First-principles data

compound  system  functional  remark  result
antipolar Pbca Hf₀.₅Zr₀.₅O₂ (100) slab in vacuum (3 cation layers)  indexed on a 10.0 × 5.2 × 5.1 Å cell, Hf and Zr in alternate planes, bare  r2SCAN+rVV10  the same calculation in HSE06 missed its lab check; it may have no barrier to the lower form; only metastable; the k-mesh can miss a band edge  ionization energy from the bulk VBM at the surface with the higher vacuum level 7.94 eV; IP (bulk VBM, lower-vacuum-level side) 7.73 eV
a free-standing (101) film of 6 cation layers cut from tetragonal (P42/nmc) ZrO2  indexed on a 3.6 × 3.6 × 5.2 Å cell, 1×2 cell, bare  r2SCAN+rVV10  not checked against measurements; the k-mesh can miss a band edge  ionisation energy (mean of both faces) 7.34 eV; electron affinity referenced to the mean vacuum level of the two surfaces 2.87 eV; calculated band gap (counting any surface states) 4.5 eV
a free-standing (001) film of 6 cation layers cut from polar orthorhombic (Pca21) HfO2  polar axis c, at -3% biaxial strain, with 1 × (OH⁻ added on the positive face and H⁺ added on the negative face) per 25 Å² cell  r2SCAN+rVV10  not checked against measurements; sensitive to the arrangement of H; the k-mesh can miss a band edge  ionization energy (IE) of the surface toward which the polarization points 6.12 eV; E_vac − E_VBM at the negative polar surface 6.70 eV; electron affinity χ of the positively poled surface 2.73 eV; EA (negative polar face) 3.30 eV; calculated band gap (counting any surface states) 3.4 eV